DFT results

Crystal & Symmetry & Case & Theory & Remark & Result \\
\hline
Y-Pt compound Y$_3$Pt$_5$ & P-62m, #189 & (20-21) facet & r²SCAN & - & surface energy per unit area 1.4 J/m2 \\
HfZrN & Pmn21 & (110) surface & r²SCAN & - & vacuum work function 3.2 eV \\
cadmium zinc platinum telluride (Cd$_{11}$Zn$_4$PtTe$_{16}$) & I-42m, #121 & - & HSEsol & - & calculated energy gap 0.8 eV \\
zirconium selenide (ZrSe$_3$) & P2$_1$/m, #11 & - & rev-vdW-DF2 & - & density 5.71 g cm⁻³; decomposition energy (negative if stable) -55 meV atom⁻¹ \\
vanadium oxide (V$_2$O$_3$) & Ibca, #73 & - & r2SCAN+U (on a learned potential's structures, which DFT didn't relax again where its forces were small, with any size correction from that potential's own relaxations) & here with no correction for the supercell's size & activation barrier for oxygen vacancy migration in three dimensions 1.08 eV \\
zirconium gallium carbide (Zr$_7$GaC$_8$) & Fm-3m, #225 & spin polarization neglected & r²SCAN & - & density 6.48 g cm⁻³; atomisation energy per atom 7.10 eV/atom; Fermi-level density of states 0.339 per eV per atom \\
Tc-Ni compound Tc$_3$Ni & P6$_3$/mmc, #194 & (0001) facet & the study of adsorption in the RPA (on RPBE's orbitals and structures) & - & RPA site-preference energy of CO (top minus best other site) -0.09 eV \\
lanthanum vanadium oxide (La$_3$VO$_6$) & Cmc2$_1$, #36 & - & HSE & the magnetic order is undecided & maximum local moment m$_{max}$ 1.44 μ_B; μ_0M_s 0.15 T; energy by which FM order is favored over the best competing order 0.0 meV per magnetic atom \\